Computed values

| Crystal | Space group | Case | Theory | Remark | Result |
|---|---|---|---|---|---|
| gas-phase dissociative ionization e⁻ + SiMe2(NEt2) → SiMe(NEt2) + CH3⁺ + 2 e⁻ | - | - | CCSD(T)//ωB97X-D3(BJ) | not checked against measurements | thermochemical onset at 0 K 11.79 eV |
| Cu2O(100) with 5.6 bridging OH per nm² (a model of copper's native oxide) | - | reaction Hf(OiPr)4 → Hf(OiPr)3* + OiPr* (with further changes of bonds; Hf(OiPr)4 = tetraisopropoxohafnium), 1.43 nm² cell | HSE06-D3(BJ)//r²SCAN+rVV10 | not checked against measurements; other bonds change too | ΔEr for forming the adsorbed products from the non-interacting reactants, with the surface annealed -1.74 eV |
| α-cristobalite SiO2(101) with 4.9 single silanols per nm² | - | surface O atom (bonded to H and Si, and to Hf of the adsorbate; level with the adsorbate-free surface's top heavy atom) beside the adsorbed product of the step O-Hf(OiPr)3* + H2O → O-Hf(OH)(OiPr)2* + iPrOH (earlier: Hf(OiPr)4 monomer binds at O-H and loses OiPr as iPrOH), coverage 0.61 per nm² | HSE06 ΔSCF on r²SCAN+rVV10 geometries | its lab check passed, but had no case like this; the product may have lower forms | O 1s XPS binding energy referred to the vacuum level of the surface before adsorption and calibrated to a single measured peak 539.43 eV; binding energy offset of the oxygen 1s photoemission peak from the substrate's own peak 1.48 eV |
| substitutional defect Nb_S in an unsupported 2H-WS₂ sheet one monolayer thick | - | - | HSE06 | - | thermodynamically stable charge state with the Fermi level at mid-gap 0.00 e; maximum stable defect charge q_max 1 e; most negative stable charge state 0.00 e |
| LuRh₃B₂ | P6/mmm | averaged over orientations, single crystal with fully diffuse surfaces | RPBE + a Boltzmann size-effect model | not checked against measurements; its bulk resistivity comes from a calculation that missed its lab check | ρ_film (5 nm, 295 K) 100 uOhm cm; ρ_film (10 nm, 295 K) 84.2 uOhm cm; ρ_film (20 nm, 295 K) 76.1 uOhm cm; ρ_film (50 nm, 295 K) 71.6 uOhm cm |
| Ir_Pd in free-standing monolayer penta-PdS₂ | - | - | rev-vdW-DF2 | not checked against measurements | formation energy when neutral (from fcc Ir and fcc Pd) 1.09 eV |
| Si(001)-(2×1):H surface, apart from the reacting sites | - | reaction Cl* + H* → HCl(g) (recombinative desorption) at neighbouring atoms of two dimers in one row (Si-Cl and C-H), 2.36 nm² cell | r²SCAN+rVV10 | this method missed its lab check on barriers; a higher saddle may lie on the way; a lower path may exist; other bonds change too; the saddle may be that of another motion; the surface rearranged as it relaxed | reaction barrier 3.38 eV; reverse activation energy from the adsorbed products 0.05 eV; energetic span δE, max(Ej − Ei) with state j after state i, desorption included 3.59 eV |
| cubic gallium(III) arsenide | - | Ti interstitial, in its lowest form at each charge | DD-r²SCAN | - | relaxation volume in charge state +1 with the Fermi level at the valence band maximum 13.3 Å^3; V_rel (q = +1, EF = CBM) 31.5 Å^3; sensitivity of the defect formation energy to biaxial tensile strain in the (001) plane, charge state +1, electron chemical potential at the VBM -71 meV/%; linear coefficient of E_f(ε) for uniaxial stress in the [110] direction, ε > 0 in tension, charge state +1, εF at the VBM -35 meV/% |